{"formula": "underdense amorphous InGaZnO4 of density 5.24 g/cm³", "case": "O atom (bonded to 1 In and 2 Ga; 3.12 Å from the defect) at an O vacancy holding one H (charge +1; as H on metal; the missing O was bonded to 2 In and 2 Zn; nearest metals In at 2.0 Å, Zn at 2.2 Å, In at 2.2 Å, Zn at 2.3 Å and Ga at 3.4 Å)", "xc": "r2SCAN", "remark": "such values missed their lab check; a learned potential made the glass", "¹⁷O NMR quadrupolar coupling parameter C_Q [MHz]": 4.97, "electric field gradient asymmetry parameter": 0.37}